| formula | space group | system | functional | remark | WF [eV] |
|---|---|---|---|---|---|
| In8Te2Se3S3 | - | neutral In-on-Se antisite (site 2 of 3) in a sheet, 32-atom cell | vdW-DF2 | doubtful | 4.52 |
| MgZr$_3$Pt$_2$PdIn$_2$ | Amm2 | (010) surface plane, 13.1 Å film | DFT (PBEsol) | - | 4.15 |
| Pd5Ni7 | C2/m | (100) surface, 17.5 Å film | DFT (PBEsol) | - | 5.08 |
| HfTiNbPd | P4mm | (110) surface, 4.6 Å film | r²SCAN+D3(BJ)-ATM | - | 3.97 |
| ZrOsAs | P-62m | (10-10) surface plane, 11.3 Å film | rev-vdW-DF2 | - | 3.97 |
| IrRh2Pt | P4/mmm | (110) surface, 3.8 Å film | r²SCAN+SOC | - | 5.51 |
| Ca$_2$Pd$_3$ | P4/mbm | (100) surface plane, 10.5 Å film | r²SCAN+rVV10+SOC | - | 3.14 |
| TiZnBi | - | (001) film, about 14 Å thick ({001} on the underlying tetragonal axes), with Sb for the outermost Bi | HSE06 hybrid DFT | - | 4.35 |
| VFeSb | P6$_3$/mmc | (11-20) surface plane, 6.5 Å film | DFT (PBEsol) | doubtful | 4.32 |
| ZrIrP | Pnma | (100) surface plane, 16.2 Å film | GAM | - | 4.37 |
| Hf4CN | I41md | (110) surface, 5.3 Å film | r2SCAN meta-GGA | - | 3.56 |
| Sc$_3$Ru$_2$Pt | - | (101)-cut slab, about 12 Å thick ({310} on the underlying cubic axes), with Fe for the outermost Ru | DFT (PBEsol) | - | 3.36 |
| NbRhCuIn | F-43m | (110) surface, 6.7 Å film | HISS | - | 4.52 |
| SrIrIn$_2$ | - | (001)-cut slab, about 8 Å thick, with Ga for the outermost In | HSEsol | doubtful: this k-mesh is coarse for a metal | 3.71 |
| NbRh | Pmma | (110) surface plane, 7.8 Å film | HSE06 hybrid DFT | - | 3.95 |
| TiAu$_2$Al | Fm-3m | (110) surface plane, 11.3 Å film | HSE06 hybrid DFT | - | 4.67 |
| ZrCuSn | Pnma | (010) surface plane, 8.6 Å film | r2SCAN meta-GGA | - | 4.20 |
| VNiGe | Pnma | (001) surface plane, 14.0 Å film | OFR2 | - | 4.45 |
| WCo$_4$Al | P-3m1 | (10-10) surface plane, 8.0 Å film | DFT (PBEsol) | - | 4.54 |
| Au$_4$Si | C222$_1$ | (110) surface plane, 14.0 Å film | HSE06 hybrid DFT | - | 4.96 |
| RuRh$_4$Al$_5$ | P4/mmm | (101) surface plane, 8.7 Å film | DFT (PBEsol) | - | 4.04 |
| SrPtAuSn2 | - | (100) film, about 9 Å thick (on the ordered crystal's own axes) | WC | - | 3.73 |
| ordered PtS$_{0.5}$Se$_{0.75}$Te$_{0.75}$ | - | bismuth replacing tellurium (site 1 of 3) in a sheet, 1 in 6 | r²SCAN+D3(BJ) | doubtful | 4.63 |
| Nb$_3$SiN | Cmcm | (110) surface plane, 12.5 Å film | r2SCAN meta-GGA | - | 3.76 |
| CaPtAuAl2 | P4/nmm | (100) surface, 8.6 Å film | r2SCAN meta-GGA | - | 3.89 |
| Ru$_3$Pt$_2$Ag | Cm | (010) surface plane, 4.1 Å film | HSE06 hybrid DFT | - | 4.62 |
| RhIn$_2$ | Fm-3m | (111) surface plane, 7.2 Å film | rMS-RPBEl | - | 4.04 |
| WRh$_2$Co | Ama2 | (100) surface plane, 8.5 Å film | optB88-vdW | - | 5.19 |
| Pd$_8$InSn$_2$ | Immm | (001) surface plane, 18.2 Å film | HSE06 hybrid DFT | - | 4.73 |
| Hf2NbVN4 | Cm | (010) surface, 4.7 Å film | rMS-RPBEl | - | 3.28 |
| Mn$_2$Ga$_2$Sn | P-3m1 | (0001) surface plane, 5.0 Å film | DFT-LDA | - | 4.85 |
| Nb$_2$In$_5$ | - | (100)-cut slab, about 10 Å thick | mBEEF | - | 4.22 |